Calculated properties

C₃Nb₅TaTe₆ in Cm, with the lattice vectors of TaNb₅C₃Se₆
functional: optB86b-vdW
DOS near E_F (about ±0.4 eV): 0.323 states/eV per atom

Pt4Ag2InGa in P4/mmm, +1% biaxial strain in the (001) plane
functional: PBEsol
DOS near E_F (about ±0.4 eV): 0.284 states/eV per atom
strain energy E_s: 1.511 meV/atom
average of the two in-plane principal stresses (tension taken as positive): 1.493 GPa